Sr$_2$Zn$_3$As$_2$O$_2$(100) surface (I4/mmm), d$_{slab}$ = 4.1 Å by PET-OMat-S (machine-learned potential) → surface energy 0.69 J/m²
MgZn$_4$Se$_4$Te(010) surface (Imm2), d$_{slab}$ = 8.2 Å by HSEsol → calculated band gap 2.54 eV
In$_5$Ga$_2$PSb$_6$ (Cm), neutral V$_\text{Ga}$ (site 1 of 2), supercell size: 42 atoms by HSE06 → calculated gap between filled and empty levels 0.000 eV
BaLa$_2$PdO$_5$ (P4/mbm), Cl$_\text{O}$ (6-fold site), 1 out of 20 by r2SCAN → net spin moment of the cell 1 μB, largest spin moment on one atom 0.635 μB